Calculated properties

Q: What does HSE give for a Li interstitial neighboring Mg incorporated on the Hf sublattice in baddeleyite-type HfO2 (charge 0, spin 1/2, about C1 symmetry, nucleus: O with 3 Hf at 2.03 to 2.15 Å, 2.83 Å from the atom with the most spin) (remark: this charge is never the stable one)?
A: The net p spin on the atom (in its PAW sphere) is 0.032 electrons.

Q: What does GGA-PBEsol give for Sn on Nb's site at the 1/2⟨111⟩ edge dislocation in Nb (Im-3m) (Burgers vector 1/2⟨111⟩, line along ⟨112⟩, glide plane (110), one defect per 8.0 Å of line)?
A: The distance from Sn to its nearest atom (in the bulk) is 2.91 Å and the Löwdin charge of Sn (in the bulk) is -0.38 e.

Q: What does r2SCAN+rVV10 give for the etch step SF4(g) → F (on 2 Ga) + SF3 (on 1 O) (SF4 breaking its S-F bond) on bare β-Ga2O3(010) (1.37 nm² cell) (remark: the surface is metastable, as it has a lower form)?
A: The highest occupied level of the slab (before the step, relative to vacuum) is -6.44 eV, the lowest unoccupied level of the slab (before the step, relative to vacuum) is -4.57 eV and the change in the cell's outward dipole (with the products adsorbed, from the surface before the step) is -0.04 e Å.

Task: estimate the r²SCAN result for oxygen-vacancy–hydrogen complex near the interface of an amorphous HfO2 film on amorphous SiO2 (2.0 Å into the a-HfO2 from interface 1) (remark: one site in one model; a metastable level in HSE06; the passivant doesn't stay bonded at the defect; a nearby site is lower; a lower state of another sort isn't counted; includes a wider rearrangement of the stack; the same calculation in HSE06 missed its lab check).
Answer: transition level above valence band of amorphous HfO2 (+3/+2) 3.25 eV

Q: What does GGA-PBEsol give for antipolar Pbca-HfO2 with 6.25% of the host cations replaced by scandium and 6.25% by vanadium (σ = 0, single SQS configuration, Hf28Sc2V2O64) (remark: not checked against measurements)?
A: The energy relative to the polar Pca21 phase is -7.7 meV per formula unit.

Q: What does HSE06 ΔSCF on r2SCAN+rVV10 geometries give for an O atom (in C10H28GeO2SbSi2; bonded to C and Ge; accepting an H bond from O; one of 2 alike) of the adsorbed product of the step O-Ge(OEt)3* + Sb(SiMe3)3 → O-Ge(OEt)2(Sb(SiMe3)2)* + SiMe3(OEt) (earlier: Ge(OEt)4 binds at O-H and loses OEt as EtOH) on α-cristobalite SiO2(101) with 4.9 single silanols per nm² (coverage 0.61 per nm²) (remark: not checked against measurements; the product may have lower forms; less sure, as electrons probably drifted into a level that the hole pulls down)?
A: The core-level O 1s binding-energy shift (relative to O bonded to C and Ge in gaseous Ge(OEt)4) is 0.07 eV.

Q: What does r2SCAN+rVV10 give for a surface Ni atom (bonded to 4 Si, and to Ti of the adsorbate; 0.1 Å below the adsorbate-free surface's top heavy atom) beside intact adsorbed Ti(OMe)4 on bare NiSi(010), in the setting Pnma, whose b is the shortest axis (coverage 0.89 per nm²) (remark: the thin slab distorts; the surface is metastable, as it has a lower form; partly dissociated, with a bond stretched by over 18%)?
A: The shortest bond length Ni-Si is 2.22 Å, the longest bond length Ni-Si is 2.34 Å and the bond length Ni-Ti (to the adsorbate) is 2.36 Å.

Q: What does ωB97X-D3(BJ) give for the ligand redistribution IrH3F3(g) + SiH4(g) → IrH4F2(g) + SiH3F(g) (remark: a species has a lower, rearranged form; a species is a high-lying quartet, not what would really form)?
A: The transition-state entropy at 298 K and 1 bar (relative to the separated reactants, quartet path, step 1 of 2) is -135.0 J/(mol K) and the zero-point contribution to the transition-state enthalpy (relative to the separated reactants, quartet path, step 1 of 2) is -3.2 kJ/mol.

Task: estimate the G0W0@ωB97X-D3(BJ)//ωB97X-D3(BJ) result for gaseous AlEt (name: ethylaluminium) (remark: not checked against measurements).
Answer: binding energy of occupied level 8 (counted from the highest, with levels of like energy grouped) 23.8 eV

Q: What does r2SCAN on HSE06 geometries give for an O self-interstitial neighboring Ga incorporated on the Al sublattice in corundum (Al2O3) (charge -1, spin 1/2, about C1 symmetry, nucleus: O with 3 Al at 1.85 to 1.98 Å and 1 O at 1.86 Å, part of the defect and with the most spin) (remark: this charge is never the stable one; in a test radical the isotropic part was over 25% off the all-electron value)?
A: The isotropic ¹⁷O hyperfine coupling a is -84.5 MHz and the axial ¹⁷O hyperfine coupling b (A∥ = a + 2b) is -85.2 MHz.

Task: estimate the HSE06 on r2SCAN geometries result for a Ga atom (bonded to 4 O; 2.75 Å from the defect) at interstitial H (charge -1; as H on metal; nearest metals In at 1.8 Å, In at 2.3 Å, Ga at 2.4 Å, Ga at 2.7 Å and Ga at 3.1 Å) in amorphous indium gallium zinc oxide with an atomic ratio of In:Ga:Zn = 1:3:2 (remark: such values missed their lab check; a learned potential made the glass; usually not the lowest form at this charge; includes a lasting rearrangement of the glass).
Answer: quadrupole coupling C_Q of ⁷¹Ga -18.3 MHz

Q: What does r²SCAN give for an O atom (bonded to 3 In and 1 Zn; 3.95 Å from the defect) at an O vacancy holding one H (charge -1; as H on metal; the missing O was bonded to 4 In; nearest metals In at 1.9 Å, In at 2.0 Å, In at 2.3 Å, In at 2.9 Å and Zn at 3.7 Å) in a-InZnO (In:Zn = 5:1) (remark: such values missed their lab check; a learned potential made the glass; it may ionize in a larger cell; metals trap two of the electrons, and in HSE06 such forms are almost never as stable as charge +1)?
A: The quadrupole coupling C_Q of ¹⁷O is 1.90 MHz and the field-gradient asymmetry η is 0.52.

Task: estimate the HSE result for vanadium incorporated on the La sublattice in hexagonal La2O3 (P-3m1) (charge 0, spin 1, about C3v symmetry, nucleus: O with 1 V at 1.91 Å and 3 La at 2.51 to 2.57 Å, 1.91 Å from the atom with the most spin, mean of 3 alike).
Answer: principal ¹⁷O hyperfine value (smallest in size) -4.23 MHz, principal ¹⁷O hyperfine value (middle in size) 6.06 MHz, principal ¹⁷O hyperfine value (largest in size) 6.62 MHz and core-polarization part of the isotropic ¹⁷O hyperfine coupling -0.07 MHz

Q: What does r²SCAN give for an O atom (bonded to 4 In; 3.41 Å from the defect) at interstitial H (charge +1; as a hydroxyl; nearest metals Zn at 2.4 Å, In at 2.8 Å, In at 2.8 Å, In at 2.9 Å and In at 3.2 Å) in a-InZnO (In:Zn = 2:1) (remark: such values missed their lab check; a learned potential made the glass)?
A: The quadrupole coupling C_Q of ¹⁷O is 1.68 MHz and the field-gradient asymmetry η is 0.61.

Q: What does r2SCAN ΔSCF give for a Ga atom (with a share of the trapped electrons; neighbours O at 1.89, 1.93 and 1.95 Å; nearest metal Zn at 2.55 Å; 2.29 Å from the defect) at interstitial H (charge -1; as a hydroxyl; nearest metals Ga at 2.3 Å, Zn at 2.3 Å, Zn at 2.6 Å, Zn at 2.7 Å and Zn at 2.8 Å) in amorphous In-Ga-Zn oxide (In:Ga:Zn = 1:3:6) (remark: not checked against measurements; a learned potential made the glass; metals trap two of the electrons, and in HSE06 such forms are almost never as stable as charge +1; without the cell's charged background, about 0.2 eV higher per unit of positive charge)?
A: The core-level Ga 2p binding-energy shift (relative to its element's mean in the defect-free film) is -0.44 eV.

Task: estimate the PBE0-D3(BJ)//ωB97X-D3(BJ) result for the reactant complex of the gas-phase protolysis MoH2Cp2 + HBr → MoHCp2Br + H2 (singlet) (remark: not checked against measurements).
Answer: enthalpy at 298 K relative to the separated reactants -40.3 kJ/mol

Task: estimate the r2SCAN+rVV10//rev-vdW-DF2 result for SiH2Cl2 on nickel-terminated δ-Ni2Si(100) (axes b < a < c) with a pre-existing CO coverage of 5.7 per nm² (supercell area of 1.05 nm²) (remark: the same calculation in rev-vdW-DF2 missed its lab check on clean surfaces; the layer rearranges into a higher form than its reference, and a lower one may exist; an adsorbed state may be short-lived; it may split as it lands).
Answer: change in adsorption energy from the clean surface (positive if weaker) 0.57 eV

Task: estimate the rev-vdW-DF2 result for the CHCHC(C)CHCH/HfSi(210) adsorption system (Si-terminated surface, crystal axes chosen so that b < c < a) (remark: this method missed its lab check).
Answer: formation energy (against CH4(g) and H2(g)) 6.98 eV

Q: What does r²SCAN give for Sb migration by the interstitial mechanism in TaB2 (P6/mmm)?
A: The magnetic moment of Sb (at the transition state) is 0 μB, the relaxation volume (at the transition state) is 37.3 Å³, the shortest Sb-B distance (at the transition state) is 2.22 Å and the shortest Sb-Ta distance (at the transition state) is 2.59 Å.

Task: estimate the LAK on r2SCAN geometries result for an O atom (bonded to 3 Ga; 3.03 Å from the defect) at an O vacancy with one H 3.5 Å away (charge -1; as H on metal; the missing O was bonded to 2 Ga and 1 Zn; the metals nearest to the vacant site are Ga at 1.3 Å, Ga at 1.8 Å, Zn at 2.1 Å, Ga at 3.2 Å and Ga at 3.5 Å) in a-GaZnO (Ga:Zn = 2:1) (remark: such values missed their lab check; a learned potential made the glass; metals trap two of the electrons).
Answer: quadrupole coupling C_Q of ¹⁷O 4.08 MHz

Q: What does RPBE give for Pt diffusion along the (10-11)[1-210] symmetric tilt grain boundary in hcp Ru (remark: the same calculation in r2SCAN missed its lab check)?
A: The migration barrier of the pair of substitutional Pt and a vacancy on Ru sites (along [1-210]) is 1.90 eV and the migration barrier of the pair of substitutional Pt and a vacancy on Ru sites (along [10-1-2]) is 2.46 eV.

Task: estimate the RPBE//rev-vdW-DF2 result for adsorbed atomic H on Al/Sc-terminated, (111)-oriented Al3Sc predosed with Sc to a coverage of 6.9 × 10¹⁴ adatoms/cm² (supercell area of 1.16 nm²) (remark: the same calculation in rev-vdW-DF2 missed its lab check on clean surfaces; the program warned about an electronic state).
Answer: formation energy (against H2(g)) -0.98 eV and change in adsorption energy from the clean surface (positive if weaker) -0.68 eV

Task: estimate the PBEsol on HSE06 geometries result for a Li interstitial neighboring Mn incorporated on the Ga sublattice in GaN (charge 0, spin 5/2, about Cs symmetry, nucleus: Ga with 4 N at 1.91 to 1.97 Å, 3.04 Å from the atom with the most spin) (remark: the sign means little, as η is near 1).
Answer: quadrupole coupling eQVzz/h of ⁶⁹Ga -5.95 MHz

Q: What does HSE06 on r2SCAN geometries give for an O atom (bonded to 1 In and 2 Ga; to 1 In and 3 Ga without the defect; 3.50 Å from the defect) at interstitial H (charge -1; as a hydroxyl; nearest metals Ga at 2.4 Å, Ga at 2.6 Å, Ga at 2.7 Å, Ga at 2.7 Å and Ga at 2.8 Å) in a-InGaO (In:Ga = 1:5) (remark: such values missed their lab check; a learned potential made the glass; metals trap two of the electrons, and in HSE06 such forms are almost never as stable as charge +1)?
A: The quadrupole coupling C_Q of ¹⁷O is 5.95 MHz.

Q: What does r2SCAN+rVV10 give for the reaction Si-O + NH3 → Si-NH2 + H-O of one molecule with one Si-O bond in vitreous Zn2SiO4 (at a representative 1.61 Å Si–O bond, with the attacked Si coordinated by 4 O, and the leaving O by 1 Si and 2 Zn at 108° and 143° to that bond) (remark: this method missed its lab check on reaction energies; a learned potential made the glass; other bonds change too; the search is unsure in glasses with a metal; the attacked bond doesn't fully break)?
A: The free energy of reaction (each gas at 1 bar, 25 °C) is 1.86 eV, the free energy of reaction (each gas at 1 bar, 400 °C) is 2.51 eV and the free energy of reaction (each gas at 1 bar, 900 °C) is 3.34 eV.

Q: What does ωB97M-V/C-PCM//B3LYP-D4 give for the scission of the Si-N bond of SiF3-NHSiH3 (a Si3N4 model cluster) by OH⁻ in aqueous solution (plus 6 explicit H2O, etchant conc. 1 M, proceeding associatively) (remark: this method missed its lab check)?
A: The Gibbs energy of the reactant complex relative to the separated reactants (25 °C) is 16.0 kJ/mol, the Gibbs energy of the first transition state relative to the separated reactants (Si-O forms and H transfer, 25 °C) is 35.4 kJ/mol, the Gibbs energy of the first intermediate relative to the separated reactants (adduct, 25 °C) is -75.2 kJ/mol, the Gibbs energy of the second transition state relative to the separated reactants (Si-O forms, 25 °C) is -22.2 kJ/mol, the Gibbs energy of the second intermediate relative to the separated reactants (adduct, 25 °C) is -28.2 kJ/mol and the Gibbs energy of the third transition state relative to the separated reactants (2 H transfers, 25 °C) is -12.7 kJ/mol.

Task: estimate the BEEF-vdW on rev-vdW-DF2 geometries result for an ordered monolayer of the phosphonic acid C12H27O3P (R-PO(OH)2 → RPO3* + H2, R = dodecyl) on Ir(111) (clean surface) (coverage 5.24 molecules nm⁻², 1 per surface cell) (remark: not checked against measurements; a thicker slab probably binds a little more strongly).
Answer: reaction energy per molecule (from the uncoated surface and the gas, negative if favourable) -0.85 eV

Task: estimate the r²SCAN result for a F interstitial neighboring a Si-on-C antisite in 4H-SiC (P6_3mc) (C k-site, spin moment 1 μB at q = +2, 0 μB at q = +1, not the ground-state structure at q = +2 but a metastable one) (remark: one charge is never the lowest (negative U); one charge would lose its carrier to a band; such values missed their lab check).
Answer: emission width at 0 K (electron capture at charge +2) 0.35 eV

Q: What does RPBE + defect scattering theory give for interstitial C next to a vacancy of Si in TiSi2 (Fddd) (with a the shortest axis and c the longest) (remark: not checked against measurements)?
A: The residual resistivity in the dilute limit (averaged over directions) is 23.3 μΩ cm per at.%.

Q: What does GGA-PBEsol give for polar orthorhombic (Pca21) HfO2 with Sc on 12.5% of the cation sites and compensating vacancies on 3.12% of the O sites ((001) film at -2% biaxial strain, one quasi-random Hf28Sc4O62 cell, uniform polarization reversal with the polar and spacer layers swapping roles) (remark: the same calculation in r2SCAN+rVV10 missed its lab check; real films switch at far lower fields)?
A: The intrinsic coercive field from the path's steepest slope (forward) is 11.4 MV/cm and the intrinsic coercive field from the path's steepest slope (backward) is 10.6 MV/cm.

Q: What does HSE06 ΔSCF on r2SCAN+rVV10 geometries give for an O atom (bonded to H and O, and to Zr of the surface; donating an H bond to O) of intact adsorbed H2O2 on hydroxylated m-ZrO2(-111) at a bridging OH coverage of 4.5 nm⁻² (adsorbed at an areal density of 0.75/nm²) (remark: not checked against measurements; at best metastable, as a reacted form is lower; a bond of the surface opens; less sure, as electrons probably drifted into a level that the hole pulls down)?
A: The core-level O 1s binding-energy shift (relative to O bonded to H and O in gaseous H2O2) is -2.81 eV.

Task: estimate the RPBE//r2SCAN+rVV10 result for the reaction Al* + 3 F* + 2 HI(g) → Al vacancy + AlFI2(g) + 2 HF(g) at a top Al atom (originally bonded to 6 F) on α-AlF3(01-12) at its sixfold site (1.92 nm² cell) (remark: r2SCAN+rVV10 missed its lab check on which materials etch).
Answer: overall reaction energy per atom removed 3.87 eV